DFT results

r2SCAN meta-GGA predicts that rhombohedral In2GeS (R-3m, rhombohedral) has a ρ_calc of 6.164 g/cc, a nearest-neighbor distance averaged over all atoms of 2.820 Å, a unit-cell edge length a of 3.914 Å, a lattice parameter c of 20.37 Å and an avg. NN distance at the In site (6 neighbors) of 2.826 Å. GGA-PBEsol predicts that HfZn3 (Pm-3m) has a ρ_calc of 9.947 g/cc, a nearest-neighbor distance averaged over all atoms of 2.807 Å, a unit-cell edge length a of 3.969 Å and an avg. NN distance at the Hf site (12 neighbors) of 2.807 Å. HSE06 hybrid DFT predicts that Na3Li5S4 (Pm) has a ρ_calc of 1.797 g/cc, a nearest-neighbor distance averaged over all atoms of 2.486 Å, a unit-cell edge length a of 6.581 Å, a lattice constant b of 4.031 Å, a lattice parameter c of 8.081 Å and a β (conventional cell) of 91.06 deg. r2SCAN meta-GGA predicts that Fr2AgBiBr6 (Fm-3m) has a ρ_calc of 5.596 g/cc, a nearest-neighbor distance averaged over all atoms of 3.071 Å, a unit-cell edge length a of 11.38 Å and a mean nearest-neighbour (NN) distance of bromine for a coordination number of 2 of 2.846 Å. r2SCAN meta-GGA gives tetragonal Y2ZrC3 (I4/mmm, tetragonal) a ρ_calc of 5.565 g/cc, a nearest-neighbor distance averaged over all atoms of 2.390 Å, a unit-cell edge length a of 3.498 Å, a lattice parameter c of 14.88 Å and an avg. NN distance at the C site (6 neighbors) of 2.477 Å. r2SCAN meta-GGA gives In2Ga2AsSb3 (P-4m2) a ρ_calc of 5.542 g/cc, a nearest-neighbor distance averaged over all atoms of 2.666 Å, a unit-cell edge length a of 4.403 Å, a lattice parameter c of 12.51 Å and an avg. NN distance at the Ga site (4 neighbors) of 2.669 Å. r2SCAN meta-GGA gives cubic Nb2FeMn (Fm-3m, cubic) a ρ_calc of 8.551 g/cc, a nearest-neighbor distance averaged over all atoms of 2.654 Å, a unit-cell edge length a of 6.130 Å and an avg. NN distance at the Fe site (8 neighbors) of 2.654 Å. r2SCAN meta-GGA gives Al4Sb3P (P-43m) a ρ_calc of 3.880 g/cc, a nearest-neighbor distance averaged over all atoms of 2.524 Å, a unit-cell edge length a of 5.998 Å and a mean nearest-neighbour (NN) distance of aluminum for a coordination number of 4 of 2.600 Å. GGA-PBEsol gives orthorhombic LaYCuGe (Amm2, orthorhombic) a ρ_calc of 6.424 g/cc, a unit-cell edge length a of 4.199 Å, a lattice constant b of 4.164 Å and a lattice parameter c of 10.76 Å. r2SCAN meta-GGA gives tetragonal NbWMo2Si8 (P4/mmm, tetragonal) a ρ_calc of 7.018 g/cc, a nearest-neighbor distance averaged over all atoms of 2.608 Å, a unit-cell edge length a of 3.217 Å, a lattice parameter c of 15.85 Å and an avg. NN distance at the Nb site (10 neighbors) of 2.670 Å. r2SCAN meta-GGA predicts that hexagonal silicon carbide (SiC) (P63/mmc, hexagonal) has a ρ_calc of 4.006 g/cc, a nearest-neighbor distance averaged over all atoms of 2.025 Å, a unit-cell edge length a of 2.857 Å, a lattice parameter c of 4.702 Å and a shortest interatomic distance involving Si of 2.025 Å. As measured, SiC (4H, P63mc) has a density of 3.2 g/cm³. r2SCAN meta-GGA predicts that Fr2KSbH2F4 (I4/mmm) has a ρ_calc of 5.215 g/cc, a nearest-neighbor distance averaged over all atoms of 2.460 Å, a unit-cell edge length a of 6.757 Å, a lattice parameter c of 9.553 Å and an avg. NN distance at the Sb site (6 neighbors) of 2.187 Å.